compound	symmetry	case	functional	remark	result
monoclinic Ca₂Ga₃GeN₄Sr₂	Pm	on the lattice of Sr2Ca2Si3GeN4	hybrid DFT (HSE06)	-	calculated band gap 0.00 eV
rhombohedral B₄CCl₆O	R3m	+3% shear strain between [11-20] and [0001]	TASK	doubtful	mean electron effective mass 5.47 m_e
monoclinic Bi₃SbSi₂Zn₂	C2	-	DFT (r2SCAN)	-	bulk modulus 48 GPa
tetragonal Cd₄HfSc₃	P4/mmm	-	r2SCAN+SOC	-	density of states within about 0.2 eV of the Fermi level 0.882 states/eV per atom
orthorhombic Fe₆Ge₆Ni	Immm	-	MACE-MPA-0 (machine-learned potential)	without LO-TO splitting	highest zone-center phonon frequency 317 cm-1
monoclinic Ge₂Si₄Ta₃	C2	on the lattice of V3Si4Ge2	DFT (PBEsol)	-	density of states within about 0.2 eV of the Fermi level 0.359 states/eV per atom
C4H6Cl10Ge4	P-1	-	rVV10	-	volume 19.0 Å³/atom
In2PAs	P-4m2	-	GLLB-SC	-	calculated band gap 0.59 eV
orthorhombic Ag₃SnSr₄	Pmm2	-	DFT (PBEsol)	-	volume 31.3 Å³/atom
PuO	R-3m	+2.4% uniaxial strain along [1-100], other dimensions held	DFT (PBEsol)	-	mean distance to the nearest neighbour 2.425 Å; shortest distance from O to its first shell of neighbours 2.425 Å; longest distance from O to its first shell of neighbours 2.453 Å
Be2Hf	P6/mmm	+2.25% uniaxial strain along [11-20]	HSE12s	-	volume 13.2 Å³/atom
cubic F₃Sc	Pm-3m	-1% uniaxial strain along [110]	hybrid DFT (HSE06)	-	calculated smallest direct gap 9.292 eV
orthorhombic As₇B₂GaIn₄	Imm2	-	hybrid DFT (HSE06)	-	calculated band gap 0.50 eV
monoclinic In₂N₄SnZn	Pm	-	PET-OMAD-S (machine-learned potential)	-	volume 14.5 Å³/atom
tetragonal Cr₂MgPd₉	I4/mmm	-	PET-OMat-S (machine-learned potential)	not the ground state	formation energy -0.21 eV/atom
cubic BEuPd₃	Pm-3m	-	DFT (PBEsol)	-	density of states within about 0.2 eV of the Fermi level 2.015 states/eV per atom; spin polarisation near the Fermi level 62.67 %; elastic constant C11 199.6 GPa; elastic constant C12 111.2 GPa; elastic constant C44 -9.40 GPa; largest spin moment on one atom 6.649 μB